First-principles data

Q: What does r2SCAN0 give for AlAu2F6Na (R-3, no. 148) (on the lattice of NaAg2AlF6)?
A: The computed band-gap energy is 3.43 eV.

Task: estimate the ωB97X result for Hg2MgSe3 (Cmc2_1, no. 36).
Answer: computed band-gap energy 5.26 eV

Task: estimate the HSE12 result for AlCuPt (P-3m1, no. 164).
Answer: computed band-gap energy 0.00 eV

Q: What does r2SCAN give for AsGa3In2P4 (R3m, no. 160)?
A: The computed band-gap energy is 0.68 eV.

Q: What does HSE06 give for AlAs3Ga2 (I-4m2, no. 119) (on the lattice of Ga2AlP3)?
A: The computed band-gap energy is 1.88 eV.

Task: estimate the AM05 result for AlNZr2 (C2/m, no. 12).
Answer: computed band-gap energy 0.00 eV

Q: What does HSE06+D3(BJ) give for Lu2PbI2 (R-3m)?
A: The computed band-gap energy is 0.31 eV.

Q: What does HSE06 give for Ag3Ba2In (Cm, no. 8)?
A: The computed band-gap energy is 0.00 eV.

Q: What does MVS give for PbSeSnTe (R3m, no. 160)?
A: The computed band-gap energy is 0.34 eV.

Task: estimate the LDA result for AlGaIn4N6 (Pm, no. 6) (+2% uniaxial strain along [100], other dimensions held) (remark: doubtful: the gap is so narrow that the bands may be crossed or inverted).
Answer: computed band-gap energy 0.14 eV

Q: What does r2SCAN give for K3NbSe4 (I-43m, no. 217)?
A: The computed band-gap energy is 2.00 eV.

Q: What does HSE06 give for alpha-CdO4S?
A: The computed band-gap energy is 5.20 eV.

Task: estimate the MGGAC result for CsRbCa2AsSb (P4mm).
Answer: computed band-gap energy 2.67 eV

Q: What does GFN1-xTB (tight binding) give for β-Si3N4 (P63/m) (at 9 GPa)?
A: The computed band-gap energy is 5.11 eV.
In experiments on Si3N4 (amorphous) at ambient pressure, the band gap is 5.0 eV (298 K).

Q: What does HSE06+D3(BJ) give for S4SnTi (P3m1, no. 156) (-3% biaxial strain in the (0001) plane)?
A: The computed band-gap energy is 0.88 eV.

Q: What does B1WC give for AsAt3 (R-3, no. 148) (at 6 GPa)?
A: The computed band-gap energy is 1.83 eV.

Task: estimate the HISS result for SbSc2Se (R3m, no. 160) (on the lattice of Sc2SbTe).
Answer: computed band-gap energy 0.00 eV

Task: estimate the HSE06 result for Co6CrMo2Zn3 (Cmmm, no. 65) (on the lattice of CrMo2Ir6Zn3).
Answer: computed band-gap energy 0.00 eV

Task: estimate the HSE06 result for InN2Sc (P4/nmm, no. 129).
Answer: computed band-gap energy 1.52 eV

Task: estimate the PBEsol result for ORb2Se2Zn2 (C2/m, no. 12) (+2% uniaxial strain along [100], other dimensions held).
Answer: computed band-gap energy 1.77 eV

Q: What does HSE03 give for O5SiSr3 (I4/mcm, no. 140)?
A: The computed band-gap energy is 5.29 eV.

Task: estimate the OFR2 result for Y3Lu3Al2O2 (Fmmm).
Answer: computed band-gap energy 0.00 eV

Q: What does HISS give for In2Ga2AlSb5 (I-4m2)?
A: The computed band-gap energy is 1.17 eV.

Q: What does LDA give for GeO6Pt2 (C2/m, no. 12)?
A: The computed band-gap energy is 1.42 eV.